Task: estimate the r²SCAN result for 28.1Al2O3–51.9HfO2–20Ta2O5 glass (mol%) (remark: a learned potential made the glass).
Answer: low-frequency dielectric constant 14.9

Q: What does r2SCAN+rVV10 give for 60.1SnO2–22.7In2O3–17.2SiO2 glass (mol%) (remark: a learned potential made the glass)?
A: The mass density ρ_m is 6.132 g cm⁻³, the modulus of elasticity is 106 GPa, the mean coordination of the cations is 5.52, the avg. bond length is 2.058 angstrom and the formation energy E_f is -1.93 eV/atom.

Task: estimate the r2SCAN with HSE06's shift result for Si43N31H26 glass (1.986 g/cc) (remark: a learned potential made the glass; this method failed a lab check: refractive index).
Answer: index of refraction at 633 nm 2.283

Q: What does r2SCAN with HSE06's shift give for 39.9In2O3–49ZnO–11.2SnO2 glass (mol%) (remark: a learned potential made the glass)?
A: The index of refraction at 633 nm is 2.151.

Q: What does r²SCAN give for glassy Fe57Co31B12 (remark: a learned potential made the glass)?
A: The mass density ρ_m is 7.833 g cm⁻³, the average number of nearest neighbors per atom is 12.5, the avg. bond length is 2.504 angstrom and the formation energy E_f is 0.0388 eV/atom.

Q: What does r2SCAN with HSE06's shift give for 56.2Ta2O5–32.8SiO2–10.9TiO2 glass (mol%) (remark: a learned potential made the glass)?
A: The calculated optical gap E_opt from Tauc extrapolation is 4.65 eV and the index of refraction at 633 nm is 1.973.

Task: estimate the r²SCAN result for 54SiO2–46MgO glass (mol%) (remark: a learned potential made the glass).
Answer: low-frequency dielectric constant 6.22

Q: What does r²SCAN give for 78.7HfO2–12.4Y2O3–9SrO glass (mol%) (remark: a learned potential made the glass)?
A: The low-frequency dielectric constant is 19.6.

Q: What does r2SCAN with HSE06's shift give for 72Ta2O5–28Al2O3 glass (mol%) (remark: a learned potential made the glass)?
A: The calculated optical gap E_opt from Tauc extrapolation is 4.82 eV and the index of refraction at 633 nm is 1.960.

Q: What does r2SCAN with HSE06's shift give for amorphous As23Ge11Si7Se59 (remark: a learned potential made the glass; this method failed a lab check: Tauc gap, between like materials)?
A: The calculated optical gap E_opt from Tauc extrapolation is 1.62 eV.

Task: estimate the r2SCAN+rVV10 result for 76.8SnO2–8.1Ga2O3–15.1WO3 glass (mol%) (remark: a learned potential made the glass).
Answer: mass density ρ_m 6.383 g cm⁻³, modulus of elasticity 109 GPa, mean coordination of the cations 5.64, avg. bond length 2.019 angstrom and formation energy E_f -1.84 eV/atom

Task: estimate the r²SCAN result for 85.2Al2O3–14.8SiO2 glass (mol%) (remark: a learned potential made the glass).
Answer: low-frequency dielectric constant 8.87

Q: What does r²SCAN give for glassy Pd50Ni33P17 (remark: a learned potential made the glass)?
A: The mass density ρ_m is 9.715 g cm⁻³, the average number of nearest neighbors per atom is 11.7, the avg. bond length is 2.626 angstrom and the formation energy E_f is -0.238 eV/atom.

Q: What does r2SCAN+rVV10 give for amorphous Sn71Ga22Ge7 oxide (remark: a learned potential made the glass)?
A: The mass density ρ_m is 6.195 g cm⁻³, the modulus of elasticity is 119 GPa, the mean coordination of the cations is 5.56, the avg. bond length is 2.026 angstrom and the formation energy E_f is -1.78 eV/atom.

Q: What does r2SCAN with HSE06's shift give for Sb52Te48 glass (remark: a learned potential made the glass)?
A: The index of refraction at 1550 nm is 5.627.

Task: estimate the r2SCAN with HSE06's shift result for Ge15Sb10Se75 glass (remark: a learned potential made the glass).
Answer: index of refraction at 1550 nm 2.748